{"compound": "V2Rh2In", "space_group": "No. 139", "method": "HSE12s", "average volume per atom [Å3/atom]": 14}